When CaO4Br2 in Ccce is calculated with PBEsol+D3(BJ) (remark: doubtful: it relaxed to a cell whose proportions differ from the given one's by over 8%), the orientationally averaged effective hole mass (harmonic average) is 1.941 m_e, the VRH shear modulus G is 27.48 GPa, the E_VRH is 68.68 GPa and the ν_VRH is 0.250.
We ran r2SCAN+D3(BJ) on CsRbAlInO4 in P2/m (remark: doubtful) and found that its orientationally averaged effective hole mass (harmonic average) is 1.113 m_e.
We ran r2SCAN+D3(BJ) on Bi2Mg4AsPO12 in Amm2, #38 and found that its orientationally averaged effective hole mass (harmonic average) is 2.403 m_e.
When ordered Cs0.5K1.5S in P-4m2, #115 is calculated with PBEsol, the orientationally averaged effective hole mass (harmonic average) is 2.016 m_e, the VRH shear modulus G is 7.34 GPa, the E_VRH is 19.50 GPa, the C11 is 29.39 GPa and the C12 is 16.05 GPa.
We ran PBEsol on NaAu2AlF6 in R-3 (remark: doubtful) and found that its orientationally averaged effective hole mass (harmonic average) is 4.634 m_e.
When ordered In0.25Ga0.75Sb0.25As0.75 in Pm, #6 is calculated with r2SCAN (remark: doubtful: the gap is so narrow that the bands may be inverted), the orientationally averaged effective hole mass (harmonic average) is 0.052 m_e.
We ran PBEsol on CdKSbBr3Cl3 in P1, #1 (remark: doubtful) and found that its orientationally averaged effective hole mass (harmonic average) is 2.346 m_e.
We ran r2SCAN on Ga5P2AsSb2 in I-4m2 and found that its orientationally averaged effective hole mass (harmonic average) is 0.130 m_e.
When Al2CdSe3Te in P1, #1 is calculated with r2SCAN (remark: doubtful), the orientationally averaged effective hole mass (harmonic average) is 1.197 m_e.
When BaMgH2O2At2 in Cm is calculated with rMGGAC, the orientationally averaged effective hole mass (harmonic average) is 1.004 m_e.
When GaCuBeS3 in Cm, #8 is calculated with r2SCAN+SOC (remark: doubtful), the orientationally averaged effective hole mass (harmonic average) is 1.171 m_e.
When Be2CdHgSe4 in I-4 is calculated with TASK, the orientationally averaged effective hole mass (harmonic average) is 0.457 m_e.
When ordered BeZn1.5Cd0.5Se1.5S0.5Te in P1, #1 is calculated with PBEsol (remark: doubtful), the orientationally averaged effective hole mass (harmonic average) is 0.280 m_e.
We ran r2SCAN on SnBa2F6 in Immm, #71 and found that its orientationally averaged effective hole mass (harmonic average) is 2.668 m_e.
We ran rVV10 on SiBiTe3 in R-3, #148 and found that its orientationally averaged effective hole mass (harmonic average) is 0.253 m_e, its VRH shear modulus G is 13.57 GPa, its E_VRH is 34.74 GPa, its C11 is 59.24 GPa and its C12 is 19.72 GPa.
We ran HSE06 on Sc7YSr4O16 in Pm, #6 (remark: doubtful: the cell isn't fully relaxed) and found that its orientationally averaged effective hole mass (harmonic average) is 1.922 m_e and its mixing energy relative to SrY2O4 and SrSc2O4 in the Pnma structure is 11.35 meV per atom.
We ran HSE06 on LiRbSe in P-6m2, #187 (remark: doubtful) and found that its orientationally averaged effective hole mass (harmonic average) is 0.992 m_e.
When BaAu2SiO3Se in P1 is calculated with PBEsol, the orientationally averaged effective hole mass (harmonic average) is 0.619 m_e, the VRH shear modulus G is 14.12 GPa, the E_VRH is 37.74 GPa, the ν_VRH is 0.337 and the isotropic aggregate V_P is 2.772 km/s.
We ran r2SCAN on AuKH2 in R-3m, #166 and found that its orientationally averaged effective hole mass (harmonic average) is 0.835 m_e.
We ran LDA on MgTlBiCl6 in P312 and found that its orientationally averaged effective hole mass (harmonic average) is 2.686 m_e.
We ran rVV10 on Tl3Sr2BaS3Cl3 in Cm, #8 and found that its orientationally averaged effective hole mass (harmonic average) is 0.871 m_e, its VRH shear modulus G is 11.16 GPa, its E_VRH is 29.21 GPa, its highest Gamma-point phonon wavenumber of the calculated cell is 217.1 cm⁻¹, its mixing energy relative to SrTlSCl and BaTlSCl in the R3m structure is -0.597 meV per atom and its ν_VRH is 0.309.
When LuRhF6 in R-3 is calculated with WC (remark: doubtful), the orientationally averaged effective hole mass (harmonic average) is 4.367 m_e.
We ran PBEsol on ScAuS2 in P3m1 (remark: doubtful: two programs disagree under PBEsol) and found that its orientationally averaged effective hole mass (harmonic average) is 0.640 m_e.
When BaLuO6I in P312 is calculated with r2SCAN (remark: doubtful: two programs disagree under PBEsol), the orientationally averaged effective hole mass (harmonic average) is 7.347 m_e.
When ThSe2Cl2 in C2/m, #12 is calculated with rVV10 (remark: doubtful), the orientationally averaged effective hole mass (harmonic average) is 1.008 m_e.
When ScCdCuS3 in Cm, #8 is calculated with PBEsol (remark: doubtful), the orientationally averaged effective hole mass (harmonic average) is 1.133 m_e.
We ran BEEF-vdW on NbLaSr2O6 in C2/m, #12 and found that its orientationally averaged effective hole mass (harmonic average) is 3.545 m_e.
We ran PBEsol+U on HgSnTeSe in Cm, #8 (remark: doubtful: the gap is so narrow that the bands may be inverted) and found that its orientationally averaged effective hole mass (harmonic average) is 0.603 m_e.
When Sn2Ir3Ti3Li3Si in Imm2, #44 is calculated with LDA, the orientationally averaged effective hole mass (harmonic average) is 0.832 m_e and the mixing energy relative to LiTiIrSn and LiTiIrSi in the F-43m structure is 3.293 meV per atom.
We ran r2SCAN on ordered Mg0.2Zn0.6Cd0.2Te in P1, #1 and found that its orientationally averaged effective hole mass (harmonic average) is 0.269 m_e, its VRH shear modulus G is 19.55 GPa, its E_VRH is 51.21 GPa, its highest Gamma-point phonon wavenumber of the calculated cell is 253.5 cm⁻¹, its mixing energy relative to MgZn4Te5 and MgCd4Te5 in the I-4 structure is 2.608 meV per atom and its ν_VRH is 0.310.
We ran r2SCAN on IrNaS2 in R-3m, #166 and found that its orientationally averaged effective hole mass (harmonic average) is 0.946 m_e.
When NbTl2RbSe4 in I-42m, #121 is calculated with PBEsol, the orientationally averaged effective hole mass (harmonic average) is 0.495 m_e, the VRH shear modulus G is 5.27 GPa, the E_VRH is 14.54 GPa, the C11 is 53.83 GPa and the C12 is 9.26 GPa.